EAM (force field) gives TaWMoAl [F-43m] a shear modulus (Hill average) of 68.24 GPa, a Young's modulus (Hill average) of 184.3 GPa, an elastic constant C11 of 273.6 GPa, an elastic constant C12 of 171.8 GPa, an elastic constant C44 of 83.02 GPa and a Poisson's ratio (Hill average) of 0.351.

DFT-PBE gives BiScAl2N4 [R-3m] (remark: doubtful) a density of states within about 0.2 eV of the Fermi level of 0.038 states/eV per atom.